First-principles data

compound; system; functional; remark; result
H-covered 4H-SiC(000-1) with bilayer steps; reaction SiH2(g) + H* → SiH3* (insertion in a surface bond) at a surface Si atom at a step's edge, 2.62 nm² cell; transition-state theory on ωB97M-V//r²SCAN+rVV10 with a CCSD(T) cluster correction; "not checked against measurements; a structure isn't fully relaxed"; "log10(rate/s⁻¹) per free site from the gas at 1 Torr, 1100 °C 4.6; log10(rate/s⁻¹) per free site from the gas at 1 Torr, 1350 °C 4.4; log10(rate/s⁻¹) per free site from the gas at 1 Torr, 1600 °C 4.2"
otherwise H-covered Si(110); reaction SiH2Cl2(g) → SiH2Cl* + Cl* (dissociative adsorption) at two bonded surface atoms (bare Ge and bare Ge), 1.25 nm² cell; transition-state theory on HSE06-D3(BJ)//r²SCAN+rVV10; r2SCAN+rVV10 missed its lab check on barriers; "log10(rate/s⁻¹) per free site from the gas at 1 Torr, 400 °C 1.3; log10(rate/s⁻¹) per free site from the gas at 1 Torr, 600 °C 1.3; log10(rate/s⁻¹) per free site from the gas at 1 Torr, 800 °C 1.3; log10(rate/s⁻¹) per free site from the gas at 1 Torr, 1000 °C 1.4; log10(k/s⁻¹) from the adsorbed state at 400 °C 8.8; log10(k/s⁻¹) from the adsorbed state at 600 °C 9.4"
Si(100)-(2×1) passivated with one Cl per dimer atom (two per dimer); "etch step (*Ge)2SiCl2 + HCl(g) → (*Ge)SiCl3 + *GeH (HCl breaking the Si-Ge back bond; once the site has reacted with 1 Cl2; Ge in place of two of the site's Si neighbours), 1.18 nm² cell"; transition-state theory on HSE06-D3(BJ)//r²SCAN+rVV10 with a CCSD(T) cluster correction; "r2SCAN+rVV10 missed its lab check on barriers; a lower path may exist; includes the strain of a crowded layer"; "log10(rate/s⁻¹) per free site, from the gas at 1 Torr and 25 °C -32.2; log10(rate/s⁻¹) per free site, from the gas at 1 Torr and 250 °C -17.3; log10(rate/s⁻¹) per free site, from the gas at 1 Torr and 600 °C -9.2; log10(k/s⁻¹) from the adsorbed state at 25 °C -25.7; log10(k/s⁻¹) from the adsorbed state at 250 °C -10.0"
fluorinated wurtzite ZnO(10-10) with 11.9 F/nm²; ligand transfer F* + HCOOH → HCOO* + HF, which hands HCOO to a top Zn atom (originally bonded to 4 F and 1 O), 1.34 nm² cell; transition-state theory on ωB97M-V//r²SCAN+rVV10; "r2SCAN+rVV10 missed its lab check on barriers; a lower path may exist; the products lie above the transition state; the surface is metastable, as it has a lower form"; "log10(rate/s⁻¹) per free site, from the gas at 1 Torr and 350 °C 4.7; log10(k/s⁻¹) from the adsorbed state at 150 °C 6.2; log10(k/s⁻¹) from the adsorbed state at 250 °C 7.4; log10(k/s⁻¹) from the adsorbed state at 350 °C 8.2"
amorphous SiO2 with a surface OH density of 4.1 nm⁻²; "etch step (*O)2SiF2 + H(g) → (*O)SiF2• + *OH (H• breaking the Si-O back bond, from the O side; once the site has reacted with 1 HF), at a site with one Si that starts bonded to F at 1.57, F at 1.58, O at 1.60 and O at 1.61 Å, whose 1.61 Å bond breaks, 1.45 nm² cell"; transition-state theory on RPBE//r²SCAN+rVV10; "r2SCAN+rVV10 missed its lab check on barriers; a lower path may exist; one patch of a glass that a learned potential made; one site of one small amorphous model; semilocal DFT tends to lower or remove radicals' barriers; the surface is metastable, as it has a lower form"; "log10(r/s⁻¹) for barrier crossing per vacant site from the gas at 1 Torr and 25 °C -20.3; log10(r/s⁻¹) for barrier crossing per vacant site from the gas at 1 Torr and 250 °C -9.4; log10(r/s⁻¹) for barrier crossing per vacant site from the gas at 1 Torr and 600 °C -3.7"
2×1 reconstruction of the clean Ge(001) surface; "reaction GeH4(g) → GeH3* + H* (dissociative adsorption; GeH3 goes to the Sn atom and H to the Ge atom) at neighbouring atoms of two dimers in one row (bare Ge and bare Sn), 2.56 nm² cell"; transition-state theory on rev-vdW-DF2//r²SCAN+rVV10; r2SCAN+rVV10 missed its lab check on barriers; "log10(rate/s⁻¹) per free site from the gas at 1 Torr, 300 °C -0.9; log10(rate/s⁻¹) per free site from the gas at 1 Torr, 400 °C -0.3; log10(rate/s⁻¹) per free site from the gas at 1 Torr, 500 °C 0.1; log10(k/s⁻¹) from the adsorbed state at 300 °C 6.4; log10(k/s⁻¹) from the adsorbed state at 400 °C 7.2; log10(k/s⁻¹) from the adsorbed state at 500 °C 7.9"
a-Al2O3 surface, F surface density 7.2 nm⁻²; ligand transfer F* + SnCl4 → Cl* + SnFCl3, which hands Cl to a top Al atom (originally bonded to 2 O and 2 F), 1.11 nm² cell; transition-state theory on HSE06-D3(BJ)//r²SCAN+rVV10; "r2SCAN+rVV10 missed its lab check on barriers; a higher saddle may lie on the way; a lower path may exist; one patch of a glass that a learned potential made; the products lie above the transition state; the surface is metastable, as it has a lower form"; "log10(rate/s⁻¹) per free site, from the gas at 1 Torr and 150 °C -1.4; log10(rate/s⁻¹) per free site, from the gas at 1 Torr and 250 °C -1.2; log10(rate/s⁻¹) per free site, from the gas at 1 Torr and 350 °C -1.0; log10(k/s⁻¹) from the adsorbed state at 150 °C 2.3; log10(k/s⁻¹) from the adsorbed state at 250 °C 4.1; log10(k/s⁻¹) from the adsorbed state at 350 °C 5.3"
H-covered Ge(111); "reaction SiH4(g) + H* → SiH3* + H2(g) (exchange with a surface group; the molecule's Si atom gives one of its own H atoms to the leaving group, and takes the surface's) at a surface Ge atom, 1.25 nm² cell"; transition-state theory on ωB97M-V//r²SCAN+rVV10 with a CCSD(T) cluster correction; not checked against measurements; "log10(rate/s⁻¹) per free site from the gas at 1 Torr, 300 °C -15.4; log10(rate/s⁻¹) per free site from the gas at 1 Torr, 400 °C -12.3; log10(rate/s⁻¹) per free site from the gas at 1 Torr, 500 °C -9.9"
clean InP(110); "reaction Zn(CH3)2(g) → ZnCH3* + CH3* (dissociative adsorption; ZnCH3 goes to the P atom and CH3 to the In atom) at two bonded surface atoms (bare In and bare P), 1.47 nm² cell"; transition-state theory on rev-vdW-DF2//r²SCAN+rVV10; r2SCAN+rVV10 missed its lab check on barriers; "log10(rate/s⁻¹) per free site from the gas at 1 Torr, 400 °C 3.2; log10(rate/s⁻¹) per free site from the gas at 1 Torr, 550 °C 3.0; log10(rate/s⁻¹) per free site from the gas at 1 Torr, 700 °C 2.9; log10(k/s⁻¹) from the adsorbed state at 400 °C 10.3; log10(k/s⁻¹) from the adsorbed state at 550 °C 10.8; log10(k/s⁻¹) from the adsorbed state at 700 °C 11.1"
H-covered GaN(0001)-2×2 with N adatoms; "reaction Al(CH3)3(g) + H* → Al(CH3)2* + CH4(g) (exchange with a surface group; the molecule's C atom bonds to the surface group's H atom, and the rest of the molecule stays on the surface) at a surface N adatom, 1.05 nm² cell"; transition-state theory on ωB97M-V//r²SCAN+rVV10; "not checked against measurements; a lower path may exist"; "log10(rate/s⁻¹) per free site from the gas at 1 Torr, 700 °C 0.1; log10(rate/s⁻¹) per free site from the gas at 1 Torr, 900 °C 0.2; log10(rate/s⁻¹) per free site from the gas at 1 Torr, 1100 °C 0.3; log10(k/s⁻¹) from the adsorbed state at 700 °C 7.0; log10(k/s⁻¹) from the adsorbed state at 900 °C 8.0; log10(k/s⁻¹) from the adsorbed state at 1100 °C 8.7"
β-phase ZrF4(100); ligand transfer F* + GeCl4 → Cl* + GeFCl3, which hands Cl to a top Zr atom (originally bonded to 6 F), 1.54 nm² cell; transition-state theory on RPBE//r²SCAN+rVV10; "r2SCAN+rVV10 missed its lab check on barriers; the products lie above the transition state"; "log10(rate/s⁻¹) per free site, from the gas at 1 Torr and 150 °C -17.7; log10(rate/s⁻¹) per free site, from the gas at 1 Torr and 250 °C -14.3; log10(rate/s⁻¹) per free site, from the gas at 1 Torr and 350 °C -12.0"
AlN(10-10), with one OH on each top Al and one H on each top N; etch step *Al + *OH + HCl(g) → *Al-Cl + H2O(g) (HCl turning OH into H2O), 0.93 nm² cell; transition-state theory on RPBE//r²SCAN+rVV10; "not checked against measurements; a higher saddle may lie on the way; the saddle covers only a later part of the step; the surface is metastable, as it has a lower form"; "log10(r/s⁻¹) for barrier crossing per vacant site from the gas at 1 Torr and 25 °C -10.0; log10(r/s⁻¹) for barrier crossing per vacant site from the gas at 1 Torr and 250 °C -4.9; log10(r/s⁻¹) for barrier crossing per vacant site from the gas at 1 Torr and 600 °C -2.2"
NH2/NH-terminated β-Si3N4(0001) (6.0 and 6.0 nm⁻², respectively); etch step (*N)2(*NH)SiF + CHF3(g) → (*N)2SiF2 + *NH(CHF2) (CHF3 breaking the Si-N back bond (to *NH)), 1.50 nm² cell; transition-state theory on RPBE//r²SCAN+rVV10; r2SCAN+rVV10 missed its lab check on barriers; "log10(rate/s⁻¹) per free site, from the gas at 1 Torr and 25 °C -88.7; log10(rate/s⁻¹) per free site, from the gas at 1 Torr and 250 °C -50.5; log10(rate/s⁻¹) per free site, from the gas at 1 Torr and 600 °C -29.9"
clean Si(001)-2×1, with one Sb atom just under the site; reaction PH3(g) → PH2* + H* (dissociative adsorption) at the two atoms of one dimer (bare Si and bare Si), 2.36 nm² cell; transition-state theory on rev-vdW-DF2//r²SCAN+rVV10; r2SCAN+rVV10 missed its lab check on barriers; "log10(rate/s⁻¹) per free site from the gas at 1 Torr, 400 °C 4.3; log10(rate/s⁻¹) per free site from the gas at 1 Torr, 600 °C 3.8; log10(rate/s⁻¹) per free site from the gas at 1 Torr, 800 °C 3.6; log10(rate/s⁻¹) per free site from the gas at 1 Torr, 1000 °C 3.5; log10(k/s⁻¹) from the adsorbed state at 400 °C 7.5; log10(k/s⁻¹) from the adsorbed state at 600 °C 8.7"
a-HfO2 surface, F surface density 6.7 nm⁻²; ligand transfer F* + Zn(CH3)2 → CH3* + ZnF(CH3), which hands CH3 to a top Hf atom (originally bonded to 5 F and 1 O), 1.19 nm² cell; transition-state theory on ωB97M-V//r²SCAN+rVV10; "r2SCAN+rVV10 missed its lab check on barriers; a higher saddle may lie on the way; a lower path may exist; one patch of a glass that a learned potential made; the barrier may be largely the molecule's release from another site; the products lie above the transition state; the surface is metastable, as it has a lower form"; "log10(rate/s⁻¹) per free site, from the gas at 1 Torr and 150 °C -2.1; log10(rate/s⁻¹) per free site, from the gas at 1 Torr and 250 °C -1.4; log10(rate/s⁻¹) per free site, from the gas at 1 Torr and 350 °C -0.9; log10(k/s⁻¹) from the adsorbed state at 150 °C -0.7; log10(k/s⁻¹) from the adsorbed state at 250 °C 2.0; log10(k/s⁻¹) from the adsorbed state at 350 °C 3.8"
hydroxylated MgO(111), with 13.1 bridging OH per nm²; etch step *Mg + *OH + HCl(g) → *Mg-Cl + H2O(g) (HCl turning OH into H2O), 0.91 nm² cell; transition-state theory on RPBE//r²SCAN+rVV10; "not checked against measurements; a barrierless path may exist; a higher saddle may lie on the way; the saddle covers only a later part of the step; the saddle may be that of another motion"; "log10(r/s⁻¹) for barrier crossing per vacant site from the gas at 1 Torr and 600 °C 4.6; log10 rate constant for passage from the start of the path through the transition state (s⁻¹, T = 25 °C) 7.0; log10 rate constant for passage from the start of the path through the transition state (s⁻¹, T = 250 °C) 9.7; log10 rate constant for passage from the start of the path through the transition state (s⁻¹, T = 600 °C) 11.3"